{"formula": "single HF molecule on suspended graphene with one H-terminated nanopore (ten atoms of two adjacent rings missing, one H on each of 8 rim atoms)", "xc": "rev-vdW-DF2 on r2SCAN+rVV10 geometries", "remark": "r2SCAN+rVV10 missed its lab check on the few such cases measured; partly strain, at r2SCAN+rVV10's lattice constant", "energy difference between the permeation transition state and the physisorbed state [eV]": 0.247}